r2SCAN linear response predicts that KCaMoF5 [Pmmm] (transition: Néel) has a mean-field Néel temperature by linear response of 306 K, a Curie-Weiss temperature by linear response of -262 K, a magnon bandwidth by linear response of 44 meV and a magnon speed by linear response of 28.7 km/s.
r2SCAN linear response, mean field gives CsRuF3 [P4/mmm] a mean-field Néel temperature by linear response of 668 K.
r2SCAN linear response, mean field gives MnZn2As2 [P-4m2] a mean-field Néel temperature by linear response of 405 K.
r2SCAN linear response, mean field predicts that CsAgFe2Te4 [P2] has a mean-field Néel temperature by linear response of 1424 K.